compound; symmetry; case; theory; remark; result
monoclinic hafnium dioxide; P2₁/c, monoclinic; pair made of indium replacing hafnium and fluorine replacing oxygen, charge +1, spin 1/2, on the O site with 3 Hf at a mean 2.08 Å, about C1 symmetry, nucleus: Hf with 7 O at 2.04 to 2.20 Å, 2.14 Å from the atom with the most spin; hybrid DFT (HSE06); -; "∫(ρ↑ − ρ↓) dV over the atom's Voronoi cell -0.015 electrons; s-projected spin magnetization within the atom's PAW sphere -0.001 electrons; p-projected spin magnetization within the atom's PAW sphere -0.001 electrons; Nd↑ − Nd↓ in the atom's PAW sphere -0.016 electrons"
monoclinic zirconium oxide; P2₁/c, monoclinic; pair made of fluorine replacing oxygen and carbon replacing oxygen, charge 0, spin 1/2, on the O site with 4 Zr at a mean 2.21 Å and the O site with 3 Zr at a mean 2.09 Å, about C1 symmetry, nucleus: Zr with 5 O at 2.03 to 2.30 Å, 1 C at 2.20 Å and 1 F at 2.35 Å, 2.2 Å from the atom with the most spin; r2SCAN on HSE06 geometries; this charge is never the stable one; ∫(ρ↑ − ρ↓) dV over the atom's Voronoi cell 0.033 electrons
elemental silicon-I; -; pair made of a substitutional selenium dopant and a substitutional indium dopant, charge 0, spin 1/2, about C3v symmetry, nucleus: Si with 4 Si at 2.36 Å, 3.71 Å from the atom with the most spin, mean of 6 alike; hybrid DFT (HSE06); probably depends on the cell's size; "∫(ρ↑ − ρ↓) dV over the atom's Voronoi cell 0.014 electrons; s-projected spin magnetization within the atom's PAW sphere 0.002 electrons; p-projected spin magnetization within the atom's PAW sphere 0.001 electrons; Nd↑ − Nd↓ in the atom's PAW sphere 0.001 electrons"
3C-carborundum; F4̄3m, cubic; vanadium replacing silicon, 3C polytype, charge -1, spin 1, about Td symmetry, nucleus: Si with 4 C at 1.88 to 1.89 Å, 4.35 Å from the atom with the most spin, mean of 6 alike; r2SCAN on HSE06 geometries; -; ∫(ρ↑ − ρ↓) dV over the atom's Voronoi cell 0.001 electrons
ordered Hf₀.₅Zr₀.₅O₂; Pc, monoclinic; pair made of scandium replacing hafnium and aluminum replacing zirconium, polar orthorhombic phase, Hf and Zr in alternate (001) planes, charge -1, spin 1/2, about C1 symmetry, nucleus: Hf with 7 O at 2.02 to 2.28 Å, 3.22 Å from the atom with the most spin; PBEsol on HSE06 geometries; this charge is never the stable one; ∫(ρ↑ − ρ↓) dV over the atom's Voronoi cell -0.002 electrons